| Compound | Space group | System | expt. | Method | Calculated band gap Eg [eV] |
|---|---|---|---|---|---|
| orthorhombic AuF2 (gold(II) fluoride) | Immm | - | - | r²SCAN | 0.00 |
| monoclinic Ba3Ca4Si4Sr | Pm | - | - | HSEsol | 0.67 |
| rhombohedral Hf3PdPtZr3 | R3 | 1 + 1 superlattice | - | HSE12s | 0.00 |
| CdNiSn2N4 | P2221 | 2 + 2 superlattice | - | PBEsol+DMFT | 0.26 |
| rutile germanium(IV) oxide | - | - | band gap = 4.68 eV (rutile) | HSE | 3.85 |
| VCoNiSi3 | R3m | - | - | r²SCAN | 0.51 |
| SnZnS2 | - | sheet, two layers, turned 180°, S over a hollow | - | DFT-LDA | 0.00 |
| tetragonal BiNbTi | P4/nmm | - | - | rSCAN | 0.00 |